First-principles data

cubic perovskite KCuF3, Li_Cu, site fraction 1/7; HSE06 hybrid DFT (remark: doubtful: the cells may differ in a second way, such as a distortion that only some of them made, so their differences needn't come from the stated change); substitution energy -4.3 eV